Simulation summary

[r2SCAN+rVV10 with HSE06 band edges] film of Ge(100) on SrSnO3(010): VBO (Ge relative to SrSnO3) = 3.03 eV, CBO (Ge relative to SrSnO3) = 0.127 eV
[r2SCAN meta-GGA] B20 cobalt monosilicide in #198: ΔEf = -0.48 eV atom⁻¹; vs observed: formation enthalpy -24 kcal/mol, or -0.52 eV/atom (FeSi type)
[r2SCAN+rVV10] Al(100)/Cr3Si(100) junction: work of separation per unit area = 3.46 J/m^2, shortest distance across the interface = 2.44 Å, junction contact potential = 0.363 eV
[r2SCAN+rVV10] AlGaN2(010) [wurtzite (10-10)]/monoclinic BiVO4(110) junction: work of separation per unit area = 1.05 J/m^2, shortest distance across the interface = 1.90 Å, interface dipole potential = 0.455 eV